First-principles data

HSE06 gives CsHgF4 [C2/c] a calculated minimum direct band gap of 3.02 eV.
HSE06 gives Al4Si3N8 [R3m] a calculated minimum direct band gap of 2.68 eV, a theoretical density of 3.26 g/cm3 and an energy above the lowest-energy combination of other phases of 276 meV per atom.